DFT results

An O atom (bonded to 2 In and 1 Ga; 3.36 Å from the defect) (the higher in coupling of 2 such) at interstitial H (charge +1; as a hydroxyl; nearest metals Zn at 2.4 Å, Zn at 2.4 Å, In at 2.5 Å, Ga at 2.6 Å and Ga at 2.9 Å) in InGaZnO₄ (amorphous, quench rate = 3 K/ps) was studied in LAK on r2SCAN geometries (remark: such values missed their lab check; a learned potential made the glass; includes a lasting rearrangement of the glass), where its quadrupole coupling C_Q of ¹⁷O equals 4.22 MHz.